Simulation summary

Formula; Symmetry; Method; Result
cubic Nb6FeNi; Pm-3, cubic; r²SCAN; "plasma frequency 2.47 eV; v_F,rms 2.02 ×10⁵ m/s; ρ_0 × λ 18.0 ×10⁻¹⁶ Ω m²"
hexagonal Hf3FeGa3Ge2; P-62m, hexagonal; r²SCAN; "plasma frequency 2.71 eV; v_F,rms 3.08 ×10⁵ m/s; ρ_0 × λ 24.8 ×10⁻¹⁶ Ω m²; min. plasma freq. 2.45 eV; maximum plasma frequency 2.82 eV; resistivity–mean free path product along the best axis 23.6 ×10⁻¹⁶ Ω m²"